Li₅Ni₄GaTi₂O₁₂ [No. 5]; r2SCAN; shear modulus: 98 GPa; Young's modulus: 243 GPa
MgSi₂P₂Cl₂ [No. 166]; r²SCAN+rVV10; energy of formation: -1.04 eV per atom
CrAl4Si2 [Cmcm]; r2SCAN; net moment: 0.00 μB per atom
Ba₈Pb₃Bi₄PtO₂₄ [No. 148], wavelength: 555, thickness: 200; r²SCAN+rVV10; least plasma energy over polarisations: 1.52 eV; ratio of the second-greatest to the greatest of the three principal plasma energies: 0.94; reflectance at 555 nm: 27 %; plasmonic quality −ε1/ε2 at 555 nm: 0.00; lightness L*: 58; redness a*: -6
V₂NS [No. 194]; r2SCAN; largest atomic moment: 1.36 μB; magnetisation: 0.00 T; size of the spin polarisation at Fermi level: 0.00 %; lead of parallel spins over the best other order: -128.9 meV per magnetic atom
BaMg₃AgIn [No. 187]; r2SCAN; net moment: 0.00 μB per atom
Sb₆Te₂Se [No. 164], temperature: 300; Boltzmann equation in r²SCAN+rVV10 (remark: without scattering by electrons; metallic, and in good metals electrons carry most of the heat; the lattice part leaves out scattering by electrons, so may be too high); mean lattice thermal conductivity at 300 K by the Boltzmann equation in r2SCAN: 3.72 W/(m K); lattice thermal conductivity in its worst direction at 300 K by the Boltzmann equation in r2SCAN: 0.37 W/(m K); ratio of the lattice thermal conductivity in r2SCAN with dispersion forces at 300 K in the best direction to that in the worst: 14.7
Sr2Bi2O5 [Pnma], temperature: 300, mass of: Bi, mass: 72.6; Boltzmann equation in r²SCAN, with Bi's mass set to 72.6; share of the lattice thermal conductivity that is tunnelling between modes at 300 K by the Boltzmann equation in r2SCAN, with one element's mass changed: 10.00 %; share of the heat-carrying phonons' scattering that is by four-phonon collisions at 300 K by the Boltzmann equation in r2SCAN, with one element's mass changed: 6.0 %; free path beyond which half of the heat is carried at 300 K by the Boltzmann equation in r2SCAN, with one element's mass changed: 37.7 nm; lattice thermal conductivity along a at 300 K by the Boltzmann equation in r2SCAN, with one element's mass changed: 4.20 W/(m K); lattice thermal conductivity along b at 300 K by the Boltzmann equation in r2SCAN, with one element's mass changed: 1.85 W/(m K); lattice thermal conductivity along c at 300 K by the Boltzmann equation in r2SCAN, with one element's mass changed: 3.64 W/(m K)